Simulation summary

[HSE06] MnNi6Sb in #187, Pt_{Ni} center (site 2 of 2), 1 out of 18 (remark: not the ground state; doubtful: it includes the strain energy of another functional's geometry): substitutional energy = -0.56 eV
[r²SCAN+rVV10] ordered MoS1.5Te0.5 in #25, H_{i}⁰ center, 24-atom host supercell: theoretical HOMO-LUMO gap = 0.000 eV
[HSE06] alpha-PbO2-type manganese(II) fluoride, V_{F}⁰ center, 24-atom host supercell, F-rich regime: formation energy E_f = 5.89 eV
[WC] Hg4Zn3Te7 in Cm: theoretical HOMO-LUMO gap = 0.000 eV
[r2SCAN] Pt3In8Ga in #221: electronic DOS in a window of about ±0.4 eV centered on the Fermi energy = 0.321 states/eV per atom
[r2SCAN] Sr2Ta5O9 in #123, V_{O}⁰ center (site 1 of 4), 32-atom host supercell: average nearest-neighbor outward relaxation at the defect site = -0.004 Å, largest displacement of a host atom = 0.038 Å
[r²SCAN+SOC] Ge6Si9Sb in P1, close pair (remark: doubtful: it includes the strain energy of another functional's geometry): pair interaction energy E_int (negative values indicate attraction) = 0.342 eV
[r2SCAN] HfCu2Al (10-10) in #194, 3.6 Å thin film: γ_surf = 2.39 J/m^2
[PBEsol] ordered In0.5Ga0.5Bi (110) in #122, 4.6 Å thin film: theoretical bandgap = 0.67 eV
[MACE-MPA-0 (machine-learned potential)] Y4Ag3Ga in #166, V_{Y}⁰ center (next to 7 Ag and 1 Ga), 32 atoms per supercell, pure elements as reference: formation energy E_f = 1.97 eV
[MS-B86bl] LaScHfPt2 in #22: average volume per atom = 22.7 Å3/atom
[HSE06] Fe7Si (100) in #139, 9.8 Å thin film (remark: doubtful): work function Φ = 4.80 eV